{"compound": "magnesium mercury sulfide MgHg₂S₃", "space_group": "Cm, no. 8", "system": "chemically ordered, Cm", "method": "r²SCAN+D4", "total-energy difference E − E(ordered Cc) [meV atom⁻¹]": 2.248}
{"compound": "zinc tin arsenide Zn₂SnAs₃", "space_group": "Cm, no. 8", "system": "chemically ordered, Cm", "method": "N12", "remark": "doubtful: it includes the strain energy of another functional's geometry", "total-energy difference E − E(ordered Cc) [meV atom⁻¹]": 7.832}
{"compound": "HgZnSeTe", "space_group": "C2", "system": "P1 order with 67% unlike pairs", "method": "HSE06", "total-energy difference E − E(ordered Cc) [meV atom⁻¹]": 6.549}
{"compound": "CuInSeS", "space_group": "Cc, no. 9", "system": "ordering with P1 symmetry, 67% of pairs unlike", "method": "LDA", "remark": "doubtful: it includes the strain energy of another functional's geometry", "total-energy difference E − E(ordered Cc) [meV atom⁻¹]": 0.061}
{"compound": "tantalum tungsten arsenide Ta₃WAs₄", "space_group": "Cm, no. 8", "method": "TM", "remark": "doubtful: it includes the strain energy of another functional's geometry", "total-energy difference E − E(ordered Cc) [meV atom⁻¹]": 0.362}
{"compound": "HgZn2Te3", "space_group": "Cm", "system": "Imm2 order", "method": "r²SCAN", "total-energy difference E − E(ordered Cc) [meV atom⁻¹]": 0.684}
{"compound": "Hg₃SeTe₂", "space_group": "Cm, no. 8", "system": "chemically ordered, Cm", "method": "r²SCAN", "total-energy difference E − E(ordered Cc) [meV atom⁻¹]": 4.075}
{"compound": "Mg3S2Se", "space_group": "Imm2", "method": "TM", "total-energy difference E − E(ordered Cc) [meV atom⁻¹]": 0.255}
{"compound": "MgCd2Te3", "space_group": "Cm", "system": "Imm2 order", "method": "PET-OMat-S (machine-learned potential)", "total-energy difference E − E(ordered Cc) [meV atom⁻¹]": -0.012}
{"compound": "CdGePAs", "space_group": "Pc, no. 7", "method": "Hartree-Fock", "remark": "doubtful: it includes the strain energy of another functional's geometry", "total-energy difference E − E(ordered Cc) [meV atom⁻¹]": 1.113}